first transition state (TS1) along the pathway by which HCl breaks the Al–O bond of AlF₂(H₂O)-OAl(OH)₂(H₂O) (a cluster representing Al₂O₃) in water, 3 further explicit waters, etchant at 1 mol/L, its parts already together, a path on which the metal first binds the new group; at this point: Al-Cl forms by ωB97M-V/SMD//B3LYP-D4 => Al-O Wiberg bond order (bond to the leaving group) 0.38, intrinsic atomic orbital charge on the central Al 1.52 e, intrinsic atomic orbital charge on the leaving O -0.91 e, Al-Cl Wiberg bond order (forming bond) 0.21
amidinate ligand loss from Al(CH₃CH(CH₂)CH₃)(Me-amd)* to give Al(CH₃CH(CH₂)CH₃)* and Me-amd* on Al/Co-terminated CoAl(110), Me-amd: N,N'-dimethylacetamidinate by optB88-vdW//rev-vdW-DF2 (remark: this method puts whole depositions too far uphill) => reaction energy (each species adsorbed separately) -0.01 eV